{"compound": "Li4OCl2", "space_group": "I4/mmm", "method": "r²SCAN", "mean atomic volume [Å3/atom]": 13}
{"compound": "rhombohedral As₄Ga₄SZn", "space_group": "R3m, no. 160", "method": "r²SCAN", "unit-cell parameter a [Å]": 3.977, "lattice parameter c [Å]": 48.60, "volumetric mass density [g/cc]": 5.058, "average nearest-neighbor distance [Å]": 2.408}
{"compound": "monoclinic MnP₄Ru", "space_group": "P2/m, no. 10", "method": "MACE-MPA-0 (machine-learned potential)", "remark": "without LO-TO splitting", "ω_max(Γ) [cm⁻¹]": 378}
{"compound": "monoclinic Bi₂BrISe₂", "space_group": "Pm, no. 6", "system": "+2.4% uniaxial deformation along [001]", "method": "MACE-MPA-0+D3(BJ) (machine-learned potential)", "mean atomic volume [Å3/atom]": 33}